Calculated properties

TaNbSi3C5 (space group P3m1), +2% uniaxial strain along [1-100] | BEEF-vdW | density of states within about 0.2 eV of the Fermi energy: 0.343 states/eV per atom | elastic strain energy: 4.983 meV/atom | stress along the uniaxial loading direction (positive for tension): 6.748 GPa
SrAuSn2Ge (space group I4mm) | DFT-LDA (remark: doubtful: it includes the strain energy of another functional's geometry) | formation energy: -0.5 eV per atom